Formula & Functional & Length of the breaking C-H bond in the transition state [Å] & ν$_{imag}$ of the transition state (magnitude, slab frozen) [cm⁻¹] & q$_{Bader}$(ads) at the TS [e] & Zero-point energy contribution to the forward activation barrier [eV] \\
\hline
the reaction CH2C(C)CH2* → CH2C(C)CH* + H* on Ru(0001) & rev-vdW-DF2 & 1.65 & 827 & -0.83 & -0.16 \\